Computed values

Crystal, System, Functional, Mean bond length from Zn to the ligand's carbonyl O [Å], Average Zn–OH₂ bond length [angstrom], Number of H-bonds donated by the solute to the outer waters, Total number of HBs accepted from the outer solvating waters
[Zn(C5H7O2)(H2O)4]+ (solvent: water), "octahedral, singlet, ligand bound by 2 carbonyl O; ligand, in any protonation state: acetylacetonate", B3LYP-D4/C-PCM with 12 explicit outer waters, 2.076, 2.154, 8, 5